Simulation summary

| crystal | symmetry | theory | result |
|---|---|---|---|
| Ni2Pt3Au | P4/mmm, #123 | DFT-r2SCAN | n(Ni 3d) per atom summed over filled states 8.7; occupied Ni 3d band center relative to the Fermi level -2.21 eV; n(Pt 5d) per atom summed over filled states 9.0; occupied Pt 5d band center relative to the Fermi level -3.36 eV; n(Au 5d) per atom summed over filled states 9.7; occupied Au 5d band center relative to the Fermi level -4.42 eV |
| C2H10Cr2N2O7 | C2/c | r2SCAN+U+rVV10 | effective mass of electrons normal to the (100) plane 10 m₀; electron mass parallel to the b-axis 14 m₀; effective mass of electrons along the crystallographic c axis 16 m₀ |
| IrPTe | Pbca, #61 | r2SCAN shifted to the HSE06 gap | computed energy difference ΔE (absorption onset minus band gap) 0.21 eV; direct optical absorption onset E_onset at 10 μm⁻¹ 2.29 eV; direct optical absorption coefficient α at λ = 589 nm 5.5 per μm; photovoltaic efficiency limit of a 0.5 μm film from direct optical transitions 25.4 % |
| Rb5Ti2F12 | P1 | r2SCAN+U | average QTAIM atomic volume of Rb 25.9 Å3; average QTAIM atomic volume of Ti 7.2 Å3; average QTAIM atomic volume of F 16.4 Å3 |
| C13H19NO | Cc, #9 | r2SCAN+rVV10 shifted to the HSE06 gap | direct optical absorption onset E_onset at 1 μm⁻¹ 5.74 eV; computed energy difference ΔE (absorption onset minus band gap) 0.02 eV; direct optical absorption onset E_onset at 10 μm⁻¹ 5.95 eV; direct optical absorption coefficient α at λ = 589 nm 0.00 per μm; photovoltaic efficiency limit of a 0.5 μm film from direct optical transitions 0.0 % |
| ZrZn11 | I41/amd, #141 | DFT-r2SCAN | unscreened Drude ħω_p 3.59 eV; minimum unscreened plasma energy over polarizations 3.39 eV; lowest plasmon energy 13.02 eV; solar absorptance of an opaque sample 37 %; T_lum (film thickness 10 nm) 10 %; hyperbolic spectral bandwidth Δ(ħω) 0.00 eV |
| NaCrF4 | P21/c | r2SCAN+U | effective mass of electrons along the crystallographic c axis 1.5 m₀; electron mass parallel to the b-axis 1.6 m₀ |
| Ba6S5I | C2/m, #12 | r2SCAN+rVV10 | D(EF) with spin-orbit interaction 0.23 per eV per atom |
| MgZr5Zn3 | P63/mcm, #193 | DFT-r2SCAN | maximum sphere-projected spin moment 0.57 μB; mean spin splitting ⟨ΔEs⟩ of the filled bands (topmost 1 eV) 0.034 eV; average spin splitting within 1 eV above the conduction band minimum 0.034 eV; max. current spin polarization P_max 0.0 %; energy difference E_non-AM − EAM between the most stable non-altermagnetic and altermagnetic orders 17 meV per magnetic atom |
| RbCO2N4 | C2/c, #15 | DFT-r2SCAN | electron DOS effective mass 11 m₀; NC (300 K) 9e+20 cm^-3; energy separation to the next conduction band 0.08 eV; effective hole mass 21 m₀; valence-band density-of-states effective mass 21 m₀; effective density of states at the valence band edge at 300 K 2.4e+21 cm^-3 |
| Ba2YO3F | P4/nmm, #129 | DFT-r2SCAN | bulk elastic modulus 83 GPa |
| In4Sn4Bi3 | P-1, #2 | r2SCAN+rVV10 | n(Sn 5p) per atom summed over filled states 2.4; occupied Sn 5p band center relative to the Fermi level -3.05 eV; n(Bi 6s) per atom summed over filled states 1.8; occupied Bi 6s band center relative to the Fermi level -10.88 eV; n(Bi 6p) per atom summed over filled states 3.1; occupied Bi 6p band center relative to the Fermi level -2.91 eV |